InGaZnO₄ (amorphous, 6.9 surface OH per nm²), C atom (in C5H14NOSn; bonded to 3 H and N; one of 2 alike) of the adsorbed product of the step O-Sn(iPr)(NMe2)2* + H2O → O-Sn(iPr)(NMe2)(OH)* + HNMe2 (earlier: Sn(iPr)(NMe2)3 binds at O-H and loses NMe2 as HNMe2), adsorption density 0.86 nm⁻² by r2SCAN on r2SCAN+rVV10 geometries (remark: one small patch, and a learned potential made the glass; the surface is metastable, as it has a lower form; the product may have lower forms) -> Bader atomic charge q(C) in the electronic ground state 0.31 e, Bader charge on core-ionised C, counting the hole's positive charge -0.78 e, gain in QTAIM electron population of the adsorbate due to the core hole (exaggerates the charge transfer) 0.16, CLS_max − CLS_min for C 1s over like atoms (initial state) 0.30 eV
the gas-phase protolysis NbCl5 + CH3SH → Nb(CH3S)Cl4 + HCl by transition-state theory with Eckart tunneling on CCSD(T)//ωB97X-D3(BJ) (remark: the same calculation in ωB97M-V missed its lab check on rates; its basis overbinds saddles with such heavy atoms, so the barrier is probably too low) -> log10 of the high-pressure-limit rate constant (cm³ molecule⁻¹ s⁻¹) at 100 °C -16.9, log10 of the high-pressure-limit rate constant (cm³ molecule⁻¹ s⁻¹) at 200 °C -16.3, log10 of the high-pressure-limit rate constant (cm³ molecule⁻¹ s⁻¹) at 300 °C -15.9, log10 of the high-pressure-limit rate constant (cm³ molecule⁻¹ s⁻¹) at 400 °C -15.6
bare monoclinic HfO2(-111), C atom (bonded to H and 2 C; one of 5 alike) of intact adsorbed aniline, coverage 0.76 per nm² by HSE06 ΔSCF on r2SCAN+rVV10 geometries (remark: not checked against measurements) -> core-electron binding-energy shift of C 1s relative to C bonded to H and 2 C in aniline vapour, averaged over 5 such atoms 0.09 eV
monoclinic zirconium oxide (P2₁/c), interstitial vanadium diffusion, path: the lowest for long-range travel along one line, charge +2 by DFT (r2SCAN) (remark: a rival form or path lies close; the supercell may bias an open shell's anisotropy; not checked against measurements) -> strain derivative of the migration barrier for biaxial strain in the (001) plane (tensile positive) -97 meV/%, strain coefficient of the migration energy under uniaxial tension along [100] -102 meV/%
decomposition of surface-bound HCOOH to surface-bound HCOO and hydrogen adatom on Rh(100) by RPBE//rev-vdW-DF2 (remark: not checked against measurements) -> surface reaction energy ΔE, each adsorbate in its own cell -0.50 eV
diffusion of the interstitial F along the Σ3 (112)[1-10] symmetric tilt grain boundary in CsCl-type RuAl by RPBE (remark: not checked against measurements) -> segregation energy of the defect from the RuAl lattice interior (negative = trapped at the boundary) -1.27 eV
first transition state in the aqueous cleavage of the Si-O bond of Si(OH)3-OSO2OH (a cluster model of SiO2 in sulfuric acid) by H2PO4⁻, 3 further explicit waters, etchant at 1 mol/L, associative path; at this point: Si-O forms by ωB97M-V/SMD//B3LYP-D4 -> Wiberg bond order between the central Si and the leaving O 0.62, IAO-derived charge of the silicon center 1.91 e, IAO charge q(O) of the leaving atom -0.96 e, Wiberg index for the partially formed Si-O bond 0.16
zircon-type ZrSiO₄, P(Si) defect, total magnetization (μB): 1 for q = 0, 0 for q = -1, metastable minimum for q = 0 by DFT (r2SCAN) (remark: one charge is never the lowest (negative U); it has rearranged away from the named sites; a lower electronic state was found; one vibration describes it poorly; such values missed their lab check) -> Huang–Rhys factor for lattice relaxation after the charge-state change -1 → 0, evaluated in charge state 0 38, effective vibrational quantum ħΩ at charge 0 along the generalized coordinate Q between charge states 0 and -1 71 meV, Huang–Rhys factor for lattice relaxation after the charge-state change 0 → -1, evaluated in charge state -1 31, effective vibrational quantum ħΩ at charge -1 along the generalized coordinate Q between charge states 0 and -1 53 meV, emission linewidth at 0 K for hole capture by the -1 charge state 0.53 eV
W(CO)₅···HF precursor complex on the gas-phase oxidative-addition pathway to WHF(CO)₅, multiplicity: singlet by PBE0-D3(BJ)//ωB97X-D3(BJ) (remark: not checked against measurements) -> relative enthalpy at 298 K (vs. separated reactants) -41.8 kJ/mol
OH-terminated α-cristobalite SiO₂(101) with 4.9 single Si-OH groups per nm², band of the Si-O stretch of OH bonded to Si (mixed with the bend of OH bonded to Si; motion of the slab's own bonds; the 3rd highest in wavenumber of 3 such; one mode per cell) at the reacting site after the step O-HfBr3* + H → O-HfBr2* + HBr (earlier: HfBr4 binds at O-H and loses Br as HBr), cell area 1.6 nm² by DFT (PBEsol) (remark: such values missed their lab check in r2SCAN+rVV10; the product may have lower forms; less sure, as it couples to atoms that were held) -> harmonic frequency ω 858 1/cm
monoclinic gallia, Sr(Ga) defect, 6-coordinate Ga site, mean Ga–O bond length 2.00 Å, spin-only moments 2 μB (charge +1) and 1 μB (charge 0), charge 0 in a higher-lying local minimum by DD-r2SCAN (remark: the same atoms are lower as another defect; from an extrapolated curve; such barriers missed their lab check, and real ones can be far lower) -> classical barrier for electron capture at charge state +1 (configuration-coordinate diagram) 1.20 eV
bulk solid phase of MnCl₂ (R-3m), etch reaction MnCl2(s) + 2 NMe3(g) → MnCl2(NMe3)2(g) by r2SCAN+rVV10 -> overall reaction energy per atom removed -0.04 eV
c-silicon, (Ga(Si)–Niᵢ) defect complex, charge -1, atom: Ga with 4 Si at 2.39 Å and 1 Ni at 3.06 Å, part of the defect by HSE06 ΔSCF on r2SCAN geometries (remark: such values missed their lab check, which had only other elements; one k-point can split like atoms by about 0.3 eV) -> Ga 2p core-level shift with respect to Ga_Si in the -1 charge state 0.07 eV
Y segregant at the N-terminated Cu(111)/TiN(111) coincidence interface, substituting for Cu 0.6 Å from the interface plane, one solute atom per 0.66 nm², matched at 4:3 surface cells, rotated by 30°, TiN strained by -2.4% and -2.4% by DFT (r2SCAN) (remark: not checked against measurements; an idealized interface, with no sites tried inside the TiN; may depend strongly on the coverage; the two sides sheared, so it depends on the coverage) -> solute segregation energy, referenced to a substitutional site in bulk Cu (negative values favour segregation) -2.36 eV
zinc-blende gallium(III) phosphide (F4̄3m), (Te(P)–Hᵢ) defect complex, charge +1, spin 1/2, about Cs symmetry, nucleus: Ga with 4 P at 2.34 to 2.38 Å and 1 H at 2.56 Å, 3.92 Å from the atom with the most spin, mean of 2 alike by r2SCAN on HSE06 geometries (remark: this charge is never the stable one) -> integrated spin magnetization in the atom's Voronoi volume 0.034 electrons
pristine (110) face of RuO₂, ordered monolayer of the sulfonic acid C6H6O3S (R-SO3H → RSO3* + H*, R = phenyl, H* on a surface anion), Γ = 3.4 molecules nm⁻², 2/cell by rev-vdW-DF2 (remark: this kind of calculation missed its lab check; r2SCAN+rVV10's magnetism here may be an artefact; such tilts were far too large; without spin, though the layer may be magnetic) -> tail tilt ⟨θ⟩ from the surface normal 37.5 °
wurtzite aluminum nitride (P6₃mc), (V(N)–Hᵢ) defect complex, charge -1, C1 but nearly Cs symmetry, local vibrational mode: the highest of 3 by HSE06 at r2SCAN's lattice -> harmonic frequency ω 2125 1/cm
(0001)-oriented β-Si₃N₄ with 6.0 NH₂ and 6.0 NH surface species per nm², those unreacted N-H bonds that were held in place (12 per cell) around the step N-H* + HfBr4 → N-HfBr3* + HBr, cell area 1.5 nm² by finite-field PBEsol (remark: not checked against measurements; the product may have lower forms; each bond is taken as a local mode) -> total infrared stretching intensity after the reaction step, polarised perpendicular to the surface 109 km/mol
BP on WSSe (S-W-Se from the bottom) in AbA Ac stacking, registry given bottom first, anions in caps, strained to a shared lattice constant a by rev-vdW-DF2 (remark: not checked against measurements) -> potential step (top vacuum minus bottom vacuum) 796.6 mV
copper (Cu) (Fm3̄m), cleavage through a sheet of Cd on Cu sites in the (100) plane, Cd areal density 3.92 nm⁻², i.e. 1 per 4 in-plane primitive cells, uncharged cell, interlayer spacing 1.79 Å at the cut by DFT (r2SCAN) -> traction at a rigid opening displacement of 2.2 Å 4.06 GPa
a Si dangling bond (backed by two Si and one O) near the interface of HfO2 on Si(001), 0.4 Å into the Si from interface 1, the upper (001) face of Si against HfO2, total charge 0, reaction: Si-H → H in one of that atom's back bonds by HISS + transition-state theory with a kT/h prefactor (remark: one path at one site in one model; the same calculation in HSE06 missed its lab check) -> log10 of the forward rate constant (s⁻¹) from the ZPE-corrected barrier at 125 °C -13.5, log10 of the forward rate constant (s⁻¹) from the ZPE-corrected barrier at 400 °C -2.5
amorphous phase of In-Ga-Zn-O with 5:1:3 cation stoichiometry, O atom (bonded to 2 In and 2 Zn; 3.42 Å from the defect) at an O vacancy (charge 0; the missing O was bonded to 1 In, 1 Ga and 1 Zn; nearest metals Ga at 1.4 Å, Zn at 1.6 Å, In at 2.1 Å, Zn at 3.3 Å and Zn at 3.4 Å) by DFT (r2SCAN) (remark: not checked against measurements; a learned potential made the glass; with the core hole its sign may differ) -> O 1s XPS binding energy shift (initial-state approximation) referenced to the mean of all O sites in the defect-free film -0.36 eV, change in the atom's initial-state O 1s binding energy on introducing the defect -0.05 eV
hydrogenated amorphous silicon carbonitride (SiCN:H) with 21% H (modelled as Si46N32C26H28), reaction Si-H + H2 → Si-H + H2 of one molecule with one Si-H bond, at one 1.49 Å bond picked as typical, with the attacked Si bonded to 1 H, 2 N and 1 C, and the leaving H to 1 Si, in the product by r2SCAN+rVV10 (remark: the glass is a bond-switching model) -> Si–H distance (attacked atom to the molecule's attacking atom) 1.49 angstrom
pristine (11̄02) facet of α-phase Al₂O₃, N atom (bonded to 2 H and C, and to Al of the surface; donating an H bond to O) of intact adsorbed aniline, adsorption density 0.82 nm⁻² by r2SCAN+rVV10 -> minimum N–H bond length 1.02 angstrom, N-H bond length (max) 1.03 angstrom, N–C bond length 1.44 angstrom, N–Al(surf) bond length 2.06 angstrom, H···acceptor distance of the hydrogen bond donated to O 1.95 angstrom, vertical offset Δz from the highest non-H atom of the pre-adsorption surface 1.6 angstrom